DFT results

PBEsol run on LiPd in P-6m2 (remark: not checked against measurements) finished: spin-summed Fermi surface area = 29.7 Å⁻², ⟨vF⟩ = 8.46 ×10⁵ m/s, DOS at EF = 0.356 states/(eV atom)
r²SCAN run on amorphous In-Ga-Zn oxide (In:Ga:Zn = 3:1:2), In atom (bonded to 6 O; to 5 O without the defect; 2.96 Å from the defect) at interstitial H (charge -1; as a hydroxyl; nearest metals In at 2.6 Å, In at 2.7 Å, In at 3.0 Å, In at 3.0 Å and In at 3.1 Å) (remark: not checked against measurements; a learned potential made the glass; the structure isn't a minimum in HSE06; it may ionize in a larger cell; metals trap two of the electrons, and in HSE06 such forms are almost never as stable as charge +1; includes a lasting rearrangement of the glass; without the cell's charged background, about 0.2 eV higher per unit of positive charge; with the core hole its sign may differ) finished: initial-state ΔBE(In 1s) vs. the In mean in the defect-free film = -0.09 eV, In 1s BE shift (initial state only, same atom, defective minus pristine) = 0.05 eV
HSE06 on r²SCAN geometries run on amorphous gallium zinc oxide with an atomic Ga:Zn ratio of 1:2, H atom (neighbours Ga at 1.55 Å (which has 3 O); nearest O at 2.74 and 2.85 Å) at an O vacancy holding one H (charge 0; as H on metal; the missing O was bonded to 2 Ga and 2 Zn; nearest metals Ga at 1.8 Å, Zn at 2.6 Å, Zn at 2.8 Å, Zn at 3.3 Å and Ga at 3.4 Å) (remark: not checked against measurements; a learned potential made the glass; this form is never the stable one in HSE06) finished: A_iso(¹H) = 5.5 MHz, ¹H A-tensor principal value (smallest by absolute value) = 3.5 MHz, ¹H hyperfine coupling tensor principal component (intermediate in magnitude) = 4.1 MHz, largest-magnitude principal value of the ¹H hyperfine tensor = 8.8 MHz
transition-state theory on HSE06-D3(BJ)//r²SCAN+rVV10 run on otherwise Cl-covered Si(001) with a (2×1) reconstruction, reaction C2H2(g) → C2H2* (addition to dangling bonds; one C atom bonds to each site) at the two atoms of one dimer (bare Ge and bare Ge), 2.36 nm² slab cell (remark: r2SCAN+rVV10 missed its lab check on barriers) finished: decadic logarithm of the rate per available site in 1/s, from the gas phase over the barrier, at 1 Torr and 1000 °C = 4.6, log10 k (s⁻¹) for barrier crossing from the adsorbed state, 400 °C = 10.4, log10 k (s⁻¹) for barrier crossing from the adsorbed state, 600 °C = 10.8, log10 k (s⁻¹) for barrier crossing from the adsorbed state, 800 °C = 11.1, log10 k (s⁻¹) for barrier crossing from the adsorbed state, 1000 °C = 11.3
r²SCAN + harmonic transition-state theory run on oxygen vacancy near the a-HfO₂/a-Al₂O₃ interface, 5.5 Å into the amorphous HfO2 from interface 1, total charge +2, reaction: H in the O vacancy + H on a nearby anion → the vacancy + H2 (remark: one path at one site in one model; only H's modes are counted, with one too many at the saddle; no tunnelling; not checked against measurements) finished: reverse H/D kinetic isotope effect at 125 °C = 1.6, reverse H/D kinetic isotope effect at 400 °C = 1.4
r²SCAN+rVV10 run on a-Al₂O₃ with a surface OH coverage of 7.2 per nm², reaction OctPO3H2 → C8H18O3P* + H* (by O-H scission; OctPO3H2 = octylphosphonic acid), lateral cell area: 2.22 nm² (remark: one patch of a glass that a learned potential made; other bonds change too; the slab has a lower form) finished: atoms-in-molecules (AIM) charge of the reacting Al atom at the transition state = 2.60 e, atoms-in-molecules (AIM) charge of the reacting H atom at the transition state = 0.62 e
HSE06 run on wurtzite ZnO with indium substituted on 4.17% of cation sites and a compensating cation-vacancy concentration of 2.08% of cation sites, zero stress, one Zn₄₅In₂O₄₈ special quasirandom structure (SQS) (remark: the same calculation in r2SCAN+rVV10 missed its lab check) finished: high-frequency relative permittivity ε∞ perpendicular to c = 3.74, extraordinary component of the high-frequency dielectric tensor, E ∥ c = 3.79
r²SCAN+rVV10//rev-vdW-DF2 run on reaction Ir(C2H4)2(Cp)* + O* → Ir(cyclo[CCHCHCHCH])(C2H4)2* + OH* on Ir(111) (remark: the same calculation in rev-vdW-DF2 missed its lab check; a lower path, on which other bonds change too, may exist) finished: energy barrier measured from the isolated adsorbed reactants = 0.69 eV
HSE06 run on Si, Sn_Si-Siᵢ, charge +1, spin 1/2, about Cs symmetry, nucleus: Si with 5 Si at 2.34 to 2.45 Å, 2.44 Å from the atom with the most spin (remark: this charge is never the stable one) finished: local spin population from Voronoi analysis = 0.050 electrons, s-orbital spin population in the atom's PAW sphere = 0.005 electrons, atomic p spin population ρp (PAW sphere) = 0.009 electrons, Nd↑ − Nd↓ in the atom's PAW sphere = 0.004 electrons
HSE06 on r²SCAN geometries run on amorphous In-Ga-Zn oxide (In:Ga:Zn = 2:2:1), O atom (bonded to 2 In and 2 Ga; 3.46 Å from the defect) at interstitial H (charge -1; as a hydroxyl; nearest metals Zn at 2.2 Å, In at 2.5 Å, In at 2.6 Å, Ga at 2.7 Å and Zn at 2.7 Å) (remark: such values missed their lab check; a learned potential made the glass; metals trap two of the electrons, and in HSE06 such forms are almost never as stable as charge +1; includes a lasting rearrangement of the glass) finished: C_Q (e²qQ/h) of ¹⁷O = 3.24 MHz
RPBE//r²SCAN+rVV10 run on initially clean monoclinic ZrO₂(1̄11) with 0.8 O atoms per nm² replaced by S, reaction O(surface) + H2S(g) → S(surface) + H2O(g), lateral cell area of 1.33 nm² (remark: not checked against measurements) finished: avg. reaction energy, zero to current coverage = -0.28 eV
LAK + Landauer transport run on O solute at the bcc Mo Σ3 (110) twist boundary, interstitial dopant, areal concentration 2.37×10¹⁸ m⁻² (remark: the same calculation in r2SCAN missed its lab check on pure metals' clean boundaries; may not be converged) finished: increase in resistance-area product over the clean boundary = 0.219 fΩ m², specific resistance (resistance × area) = 1.01 fΩ m², mean electron reflectivity = 52.9 %, specific Landauer conductance (per unit area) = 0.5235 ×10¹⁵ S/m²